Computed values

A substitutional I impurity at the Cl site in SnCdCs2Cl6 (Fm-3m) (substitution level 1/18) was studied in PET-OMat-S (machine-learned potential), where its energy of substitution equals 1.1 eV.

A substitutional Sr impurity at the Ba site in CuBaSi2P3 (P21/m) (substitution level 1/6) was studied in PET-OMat-S+D3(BJ) (machine-learned potential), where its energy of substitution equals 0.2 eV.

Within r²SCAN+rVV10, a substitutional Fe impurity at the Ir site in Ir2HfSc (P4/mmm) (substitution level 1/16) is found to have an energy of substitution of 1.8 eV.

Within PET-MAD-S 1.6 (machine-learned potential), Te substituting for As (next to 1 Al and 3 Ga) in Ga2Al4N3As3 (P3m1) (1 in 9) is found to have an energy of substitution of 1.1 eV.